Pt2Mo-type VNi2 in Immm, (001) surface, 18.8 Å film; PBEsol; density of states within about 0.2 eV of the Fermi level 1.041 states/eV per atom
Al3BN4 in Cmc21, No. 36, Fe atom occupying an Al lattice site (Fe_Al) (site 2 of 2), 1 of 18 replaced; LDA; net spin moment of the cell 5.001 μB; largest spin moment on one atom 3.567 μB
SrCaTi2O6 in I-42m, No. 121, Bi atom occupying a Ca lattice site (Bi_Ca), 1 of 4 replaced; HSEsol (remark: doubtful); net spin moment of the cell 0.995 μB
InGaAl2O6 in Cm, No. 8, P atom occupying an O lattice site (P_O) (next to 2 Al, 1 Ga and 1 In), 1 of 18 replaced; PBEsol; lattice constant a 12.74 Å; lattice constant b 3.097 Å; lattice constant c 6.009 Å; mean distance from the doped site to its 4 nearest neighbours 2.322 Å; change in volume per atom 6.154 %
TaMoS2Te2 in P-6m2, No. 187; PBE+D3(BJ); lattice constant a 3.368 Å; lattice constant c 12.87 Å
Pb3S2Se in C2/m, No. 12; PBEsol; bulk modulus 58 GPa
MgZn3S2Se2(11-20) in P3m1, No. 156, 10.0-Å-thick slab; PBEsol+D3(BJ); ionization potential 5.95 eV
Cu3AlIn2O6(010) in C2/m, No. 12, 4.7-Å-thick slab; PBEsol; surface energy 1.12 J/m2
Ni2Cu3 in C2/m, (001) surface, 5.3 Å film; MACE-MPA-0 (machine-learned potential); surface energy 2.23 J/m2
In2AlBO6 in R32, No. 155; PBE; density 5.139 g/cm³; mean distance to the nearest neighbour 1.674 Å; lattice constant a 5.115 Å; lattice constant c 15.55 Å; mean distance from B to its 3 nearest neighbours 1.410 Å; mean distance from Al to its 3 nearest neighbours 1.697 Å
BiSbTe3, neutral Bi vacancy (V_Bi) in a sheet, 20-atom simulation cell; r2SCAN+rVV10 (remark: doubtful: the cell, or its vacuum, may be too small for this result); work function 4.69 eV
Al4PAs3 in Pmm2, No. 25, neutral As antisite on the P site (As_P), 32-atom supercell, referenced to the pure elements; PBEsol; formation energy 0.28 eV